Si_Cu substitution at the (112)[1-10] STGB in θ-CuAl2, 1.21 solute atoms per nm² by r²SCAN (remark: not checked against measurements; may include another fault beside the boundary; a lower structure may exist; the solute's site lies off the boundary plane) => E_seg at the most stable site vs. the same site type in bulk CuAl2 (negative if bound) 0.20 eV